Q: What does r2SCAN+rVV10 with HSE06 band edges give for a Ta (110)/HfSe2 (0001) Schottky contact (remark: this method failed a lab check: a barrier's change between two metals on one substrate)?
A: The n-type Schottky barrier height is 0.14 eV and the p-type Schottky barrier height is 0.86 eV.

Task: estimate the r2SCAN+rVV10 with HSE06 band edges result for a TaC (100)/As2S3 (010) Schottky contact (remark: this method failed a lab check: a barrier's change between two metals on one substrate).
Answer: n-type Schottky barrier height 0.77 eV and p-type Schottky barrier height 1.93 eV

Task: estimate the DFT (r2SCAN) result for NiSb2 on GaN(000-1).
Answer: interfacial energy 1.57 J m⁻²

Q: What does r2SCAN+rVV10 with HSE06 band edges give for a NiSi3P4 (102)/Ca2Ga2O5 (010) heterostructure?
A: The valence band lineup (film measured from the substrate) is 3.21 eV and the conduction band lineup (film measured from the substrate) is 0.12 eV.

Task: estimate the r2SCAN with HSE06 band edges result for the TiSe/GaN (10-10) metal-semiconductor junction (remark: this method failed its lab check).
Answer: n-type Schottky barrier height 0.66 eV and p-type Schottky barrier height 2.49 eV

Q: What does r2SCAN with HSE06 band edges give for the Ta2Si/Si (001) metal-semiconductor junction, with segregated La (remark: this method failed its lab check)?
A: The n-type Schottky barrier height is 0.21 eV and the p-type Schottky barrier height is 0.91 eV.

Q: What does r2SCAN+rVV10 with HSE06 band edges give for a BaMgF4 (010)/SiGe (110) heterostructure?
A: The valence band lineup (film measured from the substrate) is -7.91 eV and the conduction band lineup (film measured from the substrate) is 0.55 eV.

Q: What does r2SCAN+rVV10 with HSE06 band edges give for Im-3m Fe(110) on Pbcm PbO(100) (remark: this method failed a lab check: a barrier's change between two metals on one substrate)?
A: The n-type Schottky barrier height is 0.75 eV and the p-type Schottky barrier height is 2.15 eV.